Simulation summary

a dielectric-dependent hybrid+SOC gives a PbHf$_{0.75}$Ti$_{0.25}$O$_{3}$/LaScO$_{3}$ heterostructure, strained to PbHf$_{0.75}$Ti$_{0.25}$O$_{3}$ (001) (remark: this method failed a lab check: barrier for electrons) a barrier height for electrons going from PbHf$_{0.75}$Ti$_{0.25}$O$_{3}$ to LaScO$_{3}$ of 1.975 eV.
r2SCAN+rVV10 predicts that Pm-3m NbRh3(111) on R-3 ZnPdF6(01-12) (remark: this method failed a lab check: work of separation) has a work of separation of 3.00 J/m^2.